Calculations on an additional B atom in a-Ti$_{35}$Al$_{15}$N$_{50}$ (average over simulation cells) with r2SCAN on a learned potential's geometries (remark: a learned potential made the glass) yield an average hopping distance along the lowest-barrier endless path of 1.1 Å.